DFT results

tetragonal CoFe3S4 in I-42m
functional: r²SCAN
magnetic moment: 0.1 μB per atom

orthorhombic ordered CdAs0.5P0.5 in P2_12_12_1
functional: r²SCAN
calculated least direct gap: 0.77 eV

tetragonal LiAlS2 (lithium aluminum disulfide) in I-42d
functional: r²SCAN
bulk modulus: 49 GPa

tetragonal Na2Al2GeSb in P4mm
functional: vdW-DF3-opt2
density: 3.42 g/cm³
energy above competing phases: 71 meV/atom
states at Fermi level: 0.27 per eV per atom

monoclinic PtV2Se6 in C2/m
functional: r2SCAN+rVV10
shear modulus: 23 GPa
Young's modulus: 58 GPa

orthorhombic LiIn2Al3S8 in Imm2
functional: G0W0 from r2SCAN (with r2SCAN's spin-orbit coupling added)
calculated least direct gap by G0W0 with spin-orbit coupling: 2.77 eV
calculated excess of the least direct gap over the band gap by G0W0 with spin-orbit coupling: 0.00 eV

InAl3O6 in Pna21
functional: r²SCAN
volume: 10 Å³ per atom

trigonal Rb4Ag3O2 in P321
functional: r2SCAN+rVV10
remark: the magnetic order is undecided
largest atomic moment: 0.20 μB
magnetisation: 0.00 T
size of the spin polarisation at Fermi level: 0.00 %
lead of parallel spins over the best other order: -3 meV per magnetic atom